## Mo₂MgO₄ [Fd3̄m]
Boltzmann equation in r2SCAN+U results
remark: without scattering by spins
r2SCAN+U Boltzmann-transport phonon thermal conductivity anisotropy factor (highest/lowest direction) at T = 300 K: 1.00
lowest directional κL at 300 K (r2SCAN+U, phonon BTE): 30.79 W m-1 K-1
average lattice thermal conductivity at 300 K (r2SCAN+U): 30.8 W m-1 K-1

## V₂In₂O₇ [C2/m]
Boltzmann equation in r2SCAN+U results
remark: without scattering by spins
r2SCAN+U Boltzmann-transport phonon thermal conductivity anisotropy factor (highest/lowest direction) at T = 300 K: 1.08
lowest directional κL at 300 K (r2SCAN+U, phonon BTE): 4.34 W m-1 K-1
Tr(κph)/3 at 300 K from the phonon Boltzmann equation at the r2SCAN+U level: 4.49 W m-1 K-1
average lattice thermal conductivity at 300 K for a grain size of 20 nm (r2SCAN+U): 2.35 W m-1 K-1

## MgCu₅O₈ [I4̄m2]
Boltzmann equation in r2SCAN+U results
remark: without scattering by spins
r2SCAN+U Boltzmann-transport phonon thermal conductivity anisotropy factor (highest/lowest direction) at T = 300 K: 1.19
lowest directional κL at 300 K (r2SCAN+U, phonon BTE): 12.15 W m-1 K-1
average lattice thermal conductivity at 300 K (r2SCAN+U): 13.67 W m-1 K-1

## Ruddlesden-Popper Fe₂Sr₃O₆
Boltzmann equation in r2SCAN+U results
remark: without scattering by spins
r2SCAN+U Boltzmann-transport phonon thermal conductivity anisotropy factor (highest/lowest direction) at T = 300 K: 1.31
lowest directional κL at 300 K (r2SCAN+U, phonon BTE): 4.24 W m-1 K-1
average lattice thermal conductivity at 300 K (r2SCAN+U): 5.12 W m-1 K-1

## MoScO₂ [C2/c]
Boltzmann equation in r2SCAN+U results
remark: without scattering by spins
r2SCAN+U Boltzmann-transport phonon thermal conductivity anisotropy factor (highest/lowest direction) at T = 300 K: 1.38
lowest directional κL at 300 K (r2SCAN+U, phonon BTE): 20.27 W m-1 K-1
Tr(κph)/3 at 300 K from the phonon Boltzmann equation at the r2SCAN+U level: 23.16 W m-1 K-1

## VNiLiO₄ [Imma]
Boltzmann equation in r2SCAN+U results
remark: without scattering by spins
r2SCAN+U Boltzmann-transport phonon thermal conductivity anisotropy factor (highest/lowest direction) at T = 300 K: 1.46
lowest directional κL at 300 K (r2SCAN+U, phonon BTE): 7.22 W m-1 K-1
Tr(κph)/3 at 300 K from the phonon Boltzmann equation at the r2SCAN+U level: 8.88 W m-1 K-1
average lattice thermal conductivity at 300 K for a grain size of 20 nm (r2SCAN+U): 3.74 W m-1 K-1

## LiNi2O4 [Imma]
Boltzmann equation in r2SCAN+U results
remark: without scattering by spins
r2SCAN+U Boltzmann-transport phonon thermal conductivity anisotropy factor (highest/lowest direction) at T = 300 K: 1.26
lowest directional κL at 300 K (r2SCAN+U, phonon BTE): 23.07 W m-1 K-1
Tr(κph)/3 at 300 K from the phonon Boltzmann equation at the r2SCAN+U level: 25.12 W m-1 K-1

## Tm2CuO4 [P21/c]
Boltzmann equation in r2SCAN+U results
remark: without scattering by spins
r2SCAN+U Boltzmann-transport phonon thermal conductivity anisotropy factor (highest/lowest direction) at T = 300 K: 1.37
lowest directional κL at 300 K (r2SCAN+U, phonon BTE): 7.87 W m-1 K-1
average lattice thermal conductivity at 300 K (r2SCAN+U): 9.61 W m-1 K-1

## crednerite MnCuO₂
Boltzmann equation in r2SCAN+U results
remark: without scattering by spins
r2SCAN+U Boltzmann-transport phonon thermal conductivity anisotropy factor (highest/lowest direction) at T = 300 K: 3.00
lowest directional κL at 300 K (r2SCAN+U, phonon BTE): 10.39 W m-1 K-1
Tr(κph)/3 at 300 K from the phonon Boltzmann equation at the r2SCAN+U level: 23.69 W m-1 K-1
average lattice thermal conductivity at 300 K for a grain size of 50 nm (r2SCAN+U): 10.2 W m-1 K-1

## MgFeC₂O₆ [R3̄]
Boltzmann equation in r2SCAN+U results
remark: without scattering by spins
r2SCAN+U Boltzmann-transport phonon thermal conductivity anisotropy factor (highest/lowest direction) at T = 300 K: 1.23
lowest directional κL at 300 K (r2SCAN+U, phonon BTE): 8.58 W m-1 K-1
average lattice thermal conductivity at 300 K (r2SCAN+U): 9.65 W m-1 K-1

## Ni₅Li₃O₁₀ [P1]
Boltzmann equation in r2SCAN+U results
remark: without scattering by spins
r2SCAN+U Boltzmann-transport phonon thermal conductivity anisotropy factor (highest/lowest direction) at T = 300 K: 5.00
lowest directional κL at 300 K (r2SCAN+U, phonon BTE): 2.71 W m-1 K-1
Tr(κph)/3 at 300 K from the phonon Boltzmann equation at the r2SCAN+U level: 9.54 W m-1 K-1

## VMgO₃ [Cmcm]
Boltzmann equation in r2SCAN+U results
remark: without scattering by spins
r2SCAN+U Boltzmann-transport phonon thermal conductivity anisotropy factor (highest/lowest direction) at T = 300 K: 1.34
lowest directional κL at 300 K (r2SCAN+U, phonon BTE): 10.57 W m-1 K-1
Tr(κph)/3 at 300 K from the phonon Boltzmann equation at the r2SCAN+U level: 12.94 W m-1 K-1
average lattice thermal conductivity at 300 K for a grain size of 20 nm (r2SCAN+U): 4.99 W m-1 K-1